At the HSE06 on r2SCAN geometries level, an In atom (neighbours O at 2.13, 2.14, 2.15, 2.17, 2.23 and 2.51 Å; nearest metal Zn at 2.99 Å; 3.74 Å from the defect) at an O vacancy (charge +1; the missing O was bonded to 2 In, 1 Ga and 1 Zn; nearest metals Ga at 1.9 Å, Zn at 2.0 Å, In at 2.2 Å, In at 2.3 Å and Ga at 3.7 Å) in amorphous phase of InGaZnO<sub>4</sub> (270 K/ps quench) (remark: a learned potential made the glass; it may ionize in a larger cell; this form is never the stable one in HSE06) shows a spin-up minus spin-down s-electron count in the atomic PAW sphere of 0.007 electrons, a l = 1 projected spin population in the atom's PAW augmentation sphere of 0.001 electrons and an atomic d spin population ρ<sub>d</sub> within the PAW radius of 0.000 electrons.